Simulation summary

Calculations on Hf_In-H complex near the a-Al$_{2}$O$_{3}$/a-In$_{3}$GaZn$_{2}$O$_{8}$ interface (d$_{int}$ = 2.4 Å (in a-In$_{3}$GaZn$_{2}$O$_{8}$, from interface #1)) with r²SCAN (remark: one site in one model; not checked against measurements) yield an E$_{b}$(H) referenced to H interstitial 5.3 Å inside a-In$_{3}$GaZn$_{2}$O$_{8}$, bound > 0, E$_{F}$ = E$_{V}$ of a-In$_{3}$GaZn$_{2}$O$_{8}$ of -0.54 eV, a binding energy (positive if bound) relative to interstitial H 5.3 Å into the amorphous In$_{3}$GaZn$_{2}$O$_{8}$, Fermi level at mid-gap of amorphous In$_{3}$GaZn$_{2}$O$_{8}$ of -0.54 eV and a H binding energy relative to interstitial H 5.3 Å into a-In$_{3}$GaZn$_{2}$O$_{8}$, positive if bound, E$_{F}$ at the CBM of a-In$_{3}$GaZn$_{2}$O$_{8}$ of -0.54 eV.